crystal & case & functional & remark & enthalpy change from the free reactants at 298 K [kJ/mol] \\
\hline
pre-reactive complex for the protonolysis reaction Ru(NH$_{2}$)F$_{4}$ + NH$_{3}$ → Ru(NH$_{2}$)$_{2}$F$_{3}$ + HF in the gas phase & doublet & ωB97M-V//ωB97X-D3(BJ) & not checked against measurements & -123.1 \\